DFT results

transition-state theory on ωB97M-V//r2SCAN+rVV10 run on hydroxylated m-HfO2(-111) (2.3 terminal OH/nm², 2.3 bridging OH/nm²), bis(ethylcyclopentadienyl)ruthenium adsorbed on a full inhibitor layer of aniline (bound by aniline + OH* → C6H6N* + H2O; 4.6 per nm²), less one molecule per cell,, 1.31 nm² cell, gas at 10 Pa (remark: not checked against measurements; with estimated vibrations) finished: common logarithm of the fraction of sites occupied by the intact molecule at equilibrium at 250 °C, disregarding reactions = -6.1
transition-state theory on r2SCAN+rVV10 run on TiN(111), with a full layer of O in the places of the next N, and H on one O in three, carrying the product of Ru(chd)(CO)3 → Ru(chd)(CO)2* + CO, H2 adsorbed, 0.93 nm² cell, gas at 10 Pa (remark: not checked against measurements) finished: common logarithm of the fraction of sites occupied by the intact molecule at equilibrium at 250 °C, disregarding reactions = -7.6
transition-state theory on rev-vdW-DF2//r2SCAN+rVV10 run on clean Pt(111) surface, tetrakis(dimethylamido)hafnium adsorbed on a full inhibitor layer of pyridine (bound by pyridine → C5H4N* + ½ H2; 4.2 per nm²), 1.67 nm² cell, gas at 10 Pa (remark: not checked against measurements; with estimated vibrations) finished: common logarithm of the fraction of sites occupied by the intact molecule at equilibrium at 250 °C, disregarding reactions = -10.5
transition-state theory on r2SCAN+rVV10 run on disordered RuO2 adlayer on Ru(0001) with surface OH coverage of 3.8 per nm² (model of native RuOx on Ru), bis(ethylcyclopentadienyl)ruthenium adsorbed, 1.57 nm² cell, gas at 10 Pa (remark: not checked against measurements; one patch of a glass that a learned potential made) finished: common logarithm of the fraction of sites occupied by the intact molecule at equilibrium at 250 °C, disregarding reactions = -1.9